WC gives trigonal hafnium tantalum tungsten nitride Hf3Ta2WN6 (space group #156) (uniaxial [11-20] strain of -1.5%) a DOS near EF (about ±0.4 eV) of 0.313 states/eV per atom. DD-r2SCANH predicts that C10H6Cl2N2S2 (space group P-1) (at 1 GPa) has a computed bandgap of 4.21 eV. MACE-MPA-0 (machine-learned potential) predicts that tetragonal Hf2Sn intermetallic (space group #139) (remark: without LO-TO splitting) has a highest-frequency Γ mode without LO–TO splitting of 120 cm^-1. PBEsol predicts that trigonal magnesium cadmium zinc oxide Mg3Cd2ZnO6 (space group #156) has a D_calc of 4.787 g/cc, an average nearest-neighbor distance of 2.015 Å, an a-axis length of 3.354 Å, a unit-cell edge length c of 16.35 Å and a mean bond length between the O site and its 4 nearest neighbours of 2.055 Å. PET-OMAD-S (machine-learned potential) gives rhombohedral lead mercury tin telluride Pb2HgSnTe4 (space group #160) a VRH shear modulus G of 4.62 GPa, a Hill-averaged Young's modulus of 13.36 GPa, an elastic tensor component C11 of 51.65 GPa, an elastic tensor component C12 of 39.59 GPa, an elastic tensor component C13 of 35.40 GPa and an elastic tensor component C33 of 55.09 GPa. HSE06 predicts that Ti6Bi2O (space group C2/m) has a ΔHf of -0.64 eV/atom. r2SCAN predicts that monoclinic Sc2In2P3F3 (space group #5) has a volume of 20.4 A^3/atom. PBEsol predicts that tetragonal barium vanadium oxide Ba3V2O7 (space group #139) (remark: doubtful) has a volume of 13.3 A^3/atom. r2SCAN+D3(BJ) predicts that 1T-HfSe2 (space group #164) (under uniaxial strain of +4.5% in the [1-100] direction, other dimensions fixed) (remark: doubtful: two programs disagree under rev-vdW-DF2) has a strain energy of 18.64 meV per atom. LDA predicts that tetragonal hafnium zirconium oxide HfZrO4 (space group #129) has a me* of 0.86 m_e. SOGGA gives Pb4STe3 (space group R-3m) (R3m order with 12% unlike pairs) (remark: doubtful: it includes the strain energy of another functional's geometry) an energy difference ΔE with respect to the R-3m ordered configuration of 1.010 meV per atom. HSE06 predicts that rhombohedral vanadium nickel silicide VNi2Si3 (space group #160) has a DOS near EF (about ±0.2 eV) of 0.317 states/eV per atom. r2SCAN-L predicts that cubic PdAl2 intermetallic (space group #225) (ε_biax = -0.5% in the (110) plane) has a DOS near EF (about ±0.2 eV) of 0.390 states/eV per atom, a mean magnitude of the group velocity on the Fermi surface of 10.47 10⁵ m/s, a strain energy of 0.322 meV per atom and an average in-plane stress (σxx + σyy)/2 (tensile > 0) of -0.625 GPa. HSE06 gives TaCo2 (space group Fd-3m) (+1.5% biaxial strain in the (001) plane) a computed bandgap of 0.00 eV. HSE06 gives orthorhombic lithium scandium telluride LiScTe2 (space group #51) a computed bandgap of 0.00 eV. LDA gives rhombohedral indium gallium aluminum antimonide InGa2Al3Sb6 (space group #146) a volume of 28.8 A^3/atom. PBEsol predicts that Ca3In (space group Cmcm) has a ΔHf of -0.27 eV/atom. mBEEF gives AgSmSe2 (space group R-3m) a DOS near EF (about ±0.2 eV) of 0.663 states/eV per atom, a mean magnitude of the group velocity on the Fermi surface of 2.152 10⁵ m/s, a spin polarisation of the electronic states near the Fermi level of 91.34 % and a maximum site-projected spin moment of 5.310 Bohr magnetons. r2SCAN gives Ti2Ta3V3 (space group Immm) (at 5 GPa) an a-axis length of 3.147 Å, a b of 4.402 Å, a unit-cell edge length c of 18.07 Å, a D_calc of 10.50 g/cc, an average nearest-neighbor distance of 2.678 Å and a distance from vanadium to the closest atom in its first coordination shell of 2.660 Å. r2SCAN predicts that orthorhombic calcium aluminum fluoride CaAlF5 (space group #71) has a me* of 0.61 m_e. PBEsol predicts that orthorhombic yttrium germanide Y3Ge7 (space group #65) has a DOS near EF (about ±0.2 eV) of 0.366 states/eV per atom. PBEsol gives rhombohedral zinc hafnium oxide ZnHfO3 (space group #148) (cell parameters taken from ZnTiO3) an average nearest-neighbor distance of 1.960 Å and a mean bond length between the Hf site and its 6 nearest neighbours of 2.037 Å. optB88-vdW gives monoclinic ZrNbSe3Te (space group #6) (ε_biax = -1.5% in the (001) plane) a DOS near EF (about ±0.4 eV) of 0.506 states/eV per atom. AM05 predicts that cubic YRu intermetallic (space group #221) (uniaxial [111] strain of -1.5%) has a computed bandgap of 0.00 eV.